Simulation summary

| compound | space group | case | theory | remark | CBM depth below vacuum [eV] |
|---|---|---|---|---|---|
| YbCeSe3(1 0 0) surface | Cmcm | 8.0 Å film | GGA-PBEsol | - | 4.68 |
| AlB3N2P2 | Cm | sheet, 1 layer | rSCAN | doubtful | 3.58 |
| RbLiZnO2 | C2/m | (110) surface, 12.7 Å film | HSE | - | 1.17 |
| imiterite (Ag2HgS2) | P21/c | (0 1 0) slab, 15.7 Å film | GGA-PBEsol | - | 4.96 |
| Cu2CdGeSSe3 | Cm | (010) surface, 4.0 Å film | HSEsol | - | 3.67 |
| Bi5SbS3Te6 | - | neutral S vacancy (site 2 of 3) in a sheet, 30-atom cell | HSE | doubtful: the cells may differ in a second way, such as a distortion that only some of them made, so their differences needn't come from the stated change | 4.10 |
| monoclinic ruthenium tetraphosphide(0 1 0) surface | - | 7.0 Å film | GGA-PBEsol | - | 5.19 |
| InAlSe3 | - | sheet | DFT-LDA | doubtful | 5.45 |